[binary-encounter-Bethe (BEB) theory on Hartree-Fock orbitals with an ωB97M-V threshold] gaseous Nb(NMe2)3, name: tris(dimethylamido)niobium (remark: not checked against measurements; Hartree-Fock's electronic state may differ from DFT's): electron-impact total ionization cross section (TICS) at 8 eV = 0.466 Å², electron-impact total ionization cross section (TICS) at 10 eV = 1.33 Å², electron-impact total ionization cross section (TICS) at 12 eV = 2.64 Å², electron-impact total ionization cross section (TICS) at 15 eV = 5.19 Å², electron-impact total ionization cross section (TICS) at 20 eV = 11.1 Å², electron-impact total ionization cross section (TICS) at 30 eV = 19.8 Å²
[B3LYP-D4/C-PCM] second intermediate in the aqueous oxidation of the Ga-As bond of GaCl2(H2O)-AsH2 (a cluster model of GaAs) by Br2, 3 further explicit waters, etchant at 1 mol/L, multistep oxidation; at this point: with the bond whole and no new group other than water on the metal after the oxidant has split: Ga-As bond distance (bond to the leaving group) = 2.486 Å
[ωB97M-V/C-PCM//B3LYP-D4] aqueous cleavage of the Si-Si bond of SiH(OSiH3)(SiH3)-SiH3 (a cluster model of silicon's native oxide) by F⁻, explicit solvation by 3 further H2O, 1 mol dm⁻³ etchant, associative mechanism as an alternative to the lowest route found (remark: this method missed its lab check; rough, as a constrained structure stands in for a saddle): Gibbs free energy barrier at 25 °C (largest rise from the reactants or any preceding minimum) = 60.9 kJ/mol
[r2SCAN+rVV10] AlN in the NaCl (B1) structure with 12.5% silicon on the metal sites and compensating metal vacancies on 4.17% of them, zero pressure, one Al40Si6N48 SQS (remark: this method missed its lab check): energy difference from the wurtzite phase, E − E_wurtzite = 319.5 meV per formula unit
[r2SCAN with HSE06 band edges] wurtzite InN (P63mc), interstitial W, with chemical potentials relative to the elements of -1.09 eV for W (remark: an unsure finite-size correction; a lower state may be missing; the guest may have taken a host atom's site; not checked against measurements): formation energy at the VBM for charge state +6 = 0.00 eV, defect formation energy E^f for a mid-gap Fermi level = 2.03 eV
[r2SCAN with HSE06 band edges + a polaron self-interaction correction] monoclinic ZrO2 (P21/c), point defect H_O, Wyckoff position 4e, coordinated by 3 Zr and 1 O at an average distance of 2.21 Å (remark: a charge may not be stable; the host's gap may be too narrow; the carriers probably lie mostly on the host's atoms; this method missed its lab check): ε(+1/0) − Ev = 4.62 eV, Ec − ε(+1/0) = 0.59 eV
[LAK on r2SCAN geometries] amorphous phase of InGaZnO4 (3 K/ps quench), O atom (bonded to 2 In and 2 Ga at 1.91 to 2.43 Å), quenched structure 4, no defects (remark: such values missed their lab check; a learned potential made the glass; the sign means little, as η is near 1): ¹⁷O QCC (C_Q) = 2.58 MHz
[r2SCAN+rVV10//rev-vdW-DF2] Mo((CH3)3CN) fragment adsorbed on the (110) surface of molybdenum (remark: the same calculation in rev-vdW-DF2 missed its lab check; a bond is so stretched that an adsorbate may be little more than its pieces; a ligand is bound by another atom than usual): formation energy w.r.t. Mo(s) + CH4(g) + NH3(g) + H2(g) = 2.15 eV
[rev-vdW-DF2] bond scission in SiHN(CH3)2* yielding SiN(CH3)2* + H* on Si-terminated TiSi(210) (axes chosen so that b < c < a) (remark: this method missed its lab check): activation energy (Ea) relative to the adsorbed reactant state = 0.51 eV
[r2SCAN] amorphous In-Ga-Zn oxide (In:Ga:Zn = 2:1:3), 12 non-hydroxyl O atoms (those within 4 Å of the defect) at interstitial H (charge +1; as a hydroxyl; nearest metals Zn at 2.3 Å, Zn at 2.4 Å, Ga at 2.5 Å, In at 2.9 Å and In at 2.9 Å) (remark: not checked against measurements; a learned potential made the glass; without the cell's charged background, about 0.2 eV higher per unit of positive charge): average O 1s XPS binding-energy shift (initial-state approximation, referenced to the same atoms without the defect) = -0.03 eV
[ωB97M-V/SMD//B3LYP-D4] aqueous cleavage of the Hf-O bond of Hf(OH)3-OSi(OH)3 (a cluster model of a silicate of Hf) by acid hydrolysis with H3O⁺, 3 additional explicit water molecules, 1 M etchant, hydrolysis (remark: this method missed its lab check; the metal has fewer neighbors than in many solids, so may react far more easily than its film; the metal may hold too few waters; ωB97M-V's barriers on metals are below measured ones; forms with a further bridge, which can be much lower, were left out): gas-phase electronic energy component of the Gibbs free energy of activation at 25 °C = 92.5 kJ/mol, continuum solvation contribution to the Gibbs energy of activation at 25 °C = -27.9 kJ/mol, ΔZPE‡ at 25 °C = -1.6 kJ/mol, thermal enthalpy contribution to ΔG‡ at 25 °C = -3.9 kJ/mol, contribution of the entropy of activation to ΔG‡ at 25 °C (−TΔS‡) = 7.3 kJ/mol
[PBEsol] rutile TiO2 with 2 Al for Ti and 1 O vacancy in 8 formula units, lowest arrangement found, (110) film clamped to the lattice of IrO2, space group Cm, the ideal rutile cell's axes a ≤ b (remark: not checked against measurements; the cell is polar, so this may be a frozen ferroelectric's response; undoped rutile TiO2 comes out much too soft; includes local shifts around the defects): formal-charge ionic polarization = 24.0 μC/cm2
[transition-state theory on optB88-vdW//r2SCAN+rVV10] Ru (0001), bare, reaction AlMe2(OiPr) → AlMe(OiPr)* + Me* (AlMe2(OiPr) = isopropoxodimethylaluminium) at a full inhibitor layer of acetylacetone (enol) (bound by Hacac → C5H7O2* + ½ H2; 2.5 per nm²), less one molecule per cell,, 1.57 nm² surface unit cell, gas-phase pressure of 10 Pa (remark: not checked against measurements; other bonds change too; with estimated vibrations): log10 of the reverse rate constant in s⁻¹ at 250 °C = 0.8
[scalar-relativistic MP2] an isolated pair of neutral Mg and Sc atoms, lowest electronic state found, spin-unrestricted (remark: unlike r2SCAN's): twice the total spin projection (2S_z) at 0.9 Å = 1, twice the total spin projection (2S_z) at 1.8 Å = 3, twice the total spin projection (2S_z) at 2 Å = 3
[a collision-limit estimate on ωB97M-V//PBE0-D3(BJ)] the gas-phase reaction Ru(dmpd)2 → Ru(dmpd) + dmpd, dmpd: 2,4-dimethylpentadienyl (remark: not checked against measurements; unsure, as CCSD(T) disagrees): log10 of an upper bound on the high-pressure rate constant in s⁻¹ at 200 °C = -28.7, log10 of an upper bound on the high-pressure rate constant in s⁻¹ at 300 °C = -19.8, log10 of an upper bound on the high-pressure rate constant in s⁻¹ at 400 °C = -13.5
[r2SCAN+rVV10] perovskite BaZrO3, (110) film at -2% biaxial strain, space group Imma (remark: not checked against measurements): average Ba bond length = 2.912 Å, minimum bond length around Ba = 2.785 Å, ECN of Ba = 11.4, maximum displacement of barium atoms from their ideal sites = 0.01 Å, average Zr bond length = 2.085 Å, minimum bond length around Zr = 2.066 Å
[r2SCAN] a-InGaZnO (In:Ga:Zn = 1:1:2), O atom (bonded to 1 In, 1 Ga and 2 Zn; 3.26 Å from the defect) at interstitial H (charge -1; as H on metal; nearest metals Zn at 1.5 Å, In at 2.0 Å, In at 3.3 Å, Zn at 3.6 Å and In at 3.7 Å) (remark: such values missed their lab check; a learned potential made the glass; usually not the lowest form at this charge; includes a lasting rearrangement of the glass): ¹⁷O QCC (C_Q) = 2.39 MHz, quadrupolar asymmetry = 0.65
[HSE06//r2SCAN+rVV10] Br-adsorbed Ge(100) (θ = 4.7 Br/nm², clean starting surface: p(2×2), buckled dimers), reaction HBr(g) → Br(surface) + 1/2 H2(g), 1.28 nm² surface cell (remark: r2SCAN+rVV10 missed its lab check on metals): mean ΔE_rxn from zero up to this coverage = -1.20 eV
[r2SCAN+rVV10] wurtzite CoO(0001) with 5.7 bridging OH per nm² (a model of native cobalt oxide), reaction O-H* + RuCp2 → O-Ru(C5H5)* + CpH (RuCp2 = bis(cyclopentadienyl)ruthenium), 1.40 nm² supercell (remark: this method missed its lab check on barriers): ETS − EIS, with the adsorbed state as initial state (IS) = 1.75 eV, transition-state energy referenced to the reactants at infinite separation = 0.98 eV
[r2SCAN+rVV10] single Pt atom on suspended single-layer 1T-HfSe2 with one V_Se in the top face, binding site reached from above the sheet: QTAIM charge of Pt = -1.00 e, Hirshfeld magnetic moment of Pt = 0.00 μ_B, spin moment of the whole cell (N↑ − N↓) = 0 μ_B, minimum Pt–Hf separation = 2.62 Å
[RPBE//rev-vdW-DF2] CHCHCH adsorbed on Cu(111) (remark: the same calculation in rev-vdW-DF2 missed its lab check): formation energy w.r.t. CH4(g) + H2(g) = 5.60 eV
[r2SCAN-D4/SMD//B3LYP-D4] aqueous Ge-O scission with H2SO4 as the etching species (Ge(OH)3-OSiH3 cluster for SiGe oxide), with 3 extra water molecules treated explicitly, 1 mol L⁻¹ preassembled etchant, via an associative pathway (remark: this method missed its lab check; the change with temperature is unreliable): base-10 logarithm of the per-bond Eyring rate in s⁻¹ at 80 °C and a pre-associated etchant concentration of 1 mol L⁻¹ = 5.5, base-10 logarithm of the per-bond Eyring rate in s⁻¹ at 160 °C and a pre-associated etchant concentration of 1 mol L⁻¹ = 5.1
[r2SCAN+rVV10] amorphous WO3 with 4.1 OH/nm² (model of the native oxide on W), reaction O-H* + Ru(EtCp)2 → O-Ru(EtCp)* + EtCpH (Ru(EtCp)2 = bis(ethylcyclopentadienyl)ruthenium), 1.46 nm² supercell (remark: not checked against measurements; one patch of a glass that a learned potential made): final-state energy with products adsorbed, relative to reactants at infinite separation = -0.48 eV, reaction energy including product desorption, relative to the separated reactants = 0.88 eV, by-product desorption energy = 1.36 eV
[r2SCAN+rVV10] CF2 adsorbate on Si(110) with a complete Si–H termination layer, undissociated, 0.80 molecules/nm² (remark: not checked against measurements; at best metastable, as a reacted form is lower in r2SCAN+rVV10; a bond of the surface opens): electronic adsorption energy ΔE_ads, exothermic negative = -0.28 eV
[scalar-relativistic MP2] an isolated pair of neutral Y and Ta atoms, lowest electronic state found, relative to the separate atoms (remark: not checked against measurements; lacks spin-orbit coupling, which matters here): V(r = 1.1 Å) = 136.7 eV, V(r = 1.2 Å) = 86.30 eV, V(r = 1.3 Å) = 54.66 eV, V(r = 1.4 Å) = 33.61 eV, V(r = 2 Å) = -0.882 eV
[RPBE//rev-vdW-DF2] H2* on Al-terminated Al3Ta(110) (remark: the same calculation in rev-vdW-DF2 missed its lab check): adsorbate binding energy (negative = attractive) = 0.01 eV
[r2SCAN+rVV10] otherwise H-covered 4H-SiC(11-20), reaction B(CH3)3(g) → B(CH3)2* + CH3* (dissociative adsorption; B(CH3)2 goes to the C atom and CH3 to the Si atom) at two bonded surface atoms (bare Si and bare C), 1.07 nm² cell (remark: not checked against measurements): adsorption energy before reaction (negative if bound) = -0.46 eV, reaction energy ΔE, separated reactants → product = -2.08 eV
[PBE0-D3(BJ)//ωB97X-D3(BJ)] dissociative electron capture by gaseous SnOF2 to give SnF2 + O⁻ (remark: not checked against measurements): Eth (thermochemical, 0 K) = 0.46 eV
[r2SCAN] Mo-Al compound Mo3Al (Pm-3n), point defect F_i, p(HF) = p(H2) = 1 bar, assuming no compound formation (remark: not checked against measurements): log10 of the fluorine solubility (atoms per host atom) at 100 °C = -56.4, log10 of the fluorine solubility (atoms per host atom) at 400 °C = -33.2, log10 of the fluorine solubility (atoms per host atom) at 800 °C = -22.4
[PBE0-D3(BJ)//ωB97X-D3(BJ)] the gas-phase dissociative electron attachment e⁻ + SnF3(NH2) → SnF3⁻ + NH2 (remark: not checked against measurements): Eth (thermochemical, 0 K) = -1.04 eV
[ωB97M-V//ωB97X-D3(BJ)] gas-phase protolysis Ir(C2H4)2Cp + HI → Ir(C2H4)2I + CpH (remark: this method missed its lab check on transition metals' reaction enthalpies): molar reaction enthalpy ΔrH at T = 298 K = 102.3 kJ/mol, reaction Gibbs free energy (T = 100 °C, p = 1 bar) = 87.4 kJ/mol, reaction Gibbs free energy (T = 200 °C, p = 1 bar) = 83.7 kJ/mol, reaction Gibbs free energy (T = 300 °C, p = 1 bar) = 80.3 kJ/mol, reaction Gibbs free energy (T = 400 °C, p = 1 bar) = 77.0 kJ/mol
[HSE06] wurtzite GaN, point defect V_N, total spin moment of 0 μB in the +1 charge state and 1 μB in the 0 charge state: ε(+1/0) − Ev = 3.10 eV, Ec − ε(+1/0) = 0.11 eV